Simulation summary

formula	case	functional	remark	initial-state O 1s binding-energy shift (relative to its element's mean in the defect-free film) [eV]	initial-state O 1s binding-energy shift (relative to the same atom without the defect) [eV]
amorphous In-Ga oxide (In:Ga = 1:2)	O atom (bonded to 2 In and 2 Ga; 2.91 Å from the defect) at an O vacancy holding one H (charge +1; as H on metal; the missing O was bonded to 2 In and 2 Ga; nearest metals Ga at 1.8 Å, Ga at 2.2 Å, In at 2.3 Å, In at 2.7 Å and Ga at 3.5 Å)	r2SCAN	not checked against measurements; a learned potential made the glass; includes a lasting rearrangement of the glass; without the cell's charged background, about 0.2 eV higher per unit of positive charge; with the core hole its sign may differ	0.13	-0.04
reduced-density amorphous InGaZnO4 (ρ = 5.24 g cm⁻³)	O atom (bonded to 1 In, 1 Ga and 1 Zn; 2.95 Å from the defect) at an O vacancy (charge +2; the missing O was bonded to 2 Ga and 2 Zn; nearest metals Zn at 1.8 Å, Zn at 2.5 Å, Ga at 2.5 Å, Ga at 2.6 Å and Zn at 3.5 Å)	r2SCAN	not checked against measurements; a learned potential made the glass; includes a lasting rearrangement of the glass; without the cell's charged background, about 0.2 eV higher per unit of positive charge; with the core hole its sign may differ	0.18	-0.07
a-InGaO (In:Ga = 1:1)	O atom (bonded to 3 In and 1 Ga; 3.60 Å from the defect) at an O vacancy (charge 0; the missing O was bonded to 3 In; nearest metals In at 1.7 Å, In at 1.9 Å, In at 2.6 Å, Ga at 3.4 Å and Ga at 3.5 Å)	r2SCAN	not checked against measurements; a learned potential made the glass; with the core hole its sign may differ	-0.01	-0.12
amorphous InGaZnO_x (In/Ga/Zn molar ratio 1/4/1)	O atom (bonded to 2 In and 2 Ga; 3.78 Å from the defect) at an O vacancy (charge 0; the missing O was bonded to 1 In and 2 Ga; nearest metals Ga at 1.3 Å, Ga at 1.6 Å, In at 2.2 Å, In at 3.4 Å and Ga at 3.4 Å)	r2SCAN	not checked against measurements; a learned potential made the glass; with the core hole its sign may differ	0.23	-0.12